Compound & Space group & Case & measured & Functional & Remark & Result \\
\hline
tetragonal Y₂Au₂Bi & P4/mbm & - & - & HSE06 & - & calculated band gap E_g 0.00 eV \\
tetragonal Sr₂Pd₃AlSi₄ & P4̄m2 & neutral point defect Si_Pd (5-fold site), 30-atom simulation cell & - & HSE06 & - & average DOS within approximately ±0.4 eV of the Fermi level 0.279 states/eV per atom \\
Pb3Hg3SeTe2S3 & Cm & - & - & r²SCAN & - & mean atomic volume 31.0 Å3/atom \\
tetragonal LaCo₂P₂(100) surface & P4/nmm & 6.0 Å slab & bulk LaCo2P2 (I4/mmm): band gap 0 eV (a metal, no gap) & r²SCAN & doubtful & calculated band gap E_g 0.00 eV \\